With DFT-r2SCAN, we obtain for an O atom (bonded to 2 Ga; 3.07 Å from the defect) at an O vacancy (charge 0; the missing O was bonded to 2 In and 1 Zn; nearest metals Zn at 1.7 Å, In at 1.8 Å, In at 2.3 Å, Ga at 3.2 Å and Ga at 3.2 Å) in amorphous InGaZnO4 (cooled at 270 K/ps) (remark: not checked against measurements; a learned potential made the glass; with the core hole its sign may differ) an initial-state contribution to the O 1s binding energy shift from the average over O atoms in the defect-free film of -0.24 eV and an initial-state ΔBE(O 1s) vs. the same atom without the defect of 0.04 eV.
Calculations on bis(cyclopentadienyl)cobalt adsorbed on a full inhibitor layer of bis(dimethylamino)dimethylsilane (bound by SiMe2(NMe2)2 + H* → SiC4H12N* + C2H7N; 2.1 per nm²) on amorphous SiO<sub>2</sub> with 4.1 OH/nm² (at a gas pressure of 10 Pa, in a 1.45 nm² simulation cell) with transition-state theory on HSE06-D3(BJ)//r²SCAN+rVV10 (remark: not checked against measurements; one patch of a glass that a learned potential made; the slab has a lower form; with estimated vibrations) yield a log10 of the fractional coverage of physisorbed or chemisorbed intact molecules in equilibrium with the gas at 250 °C, not counting reactions of -5.7.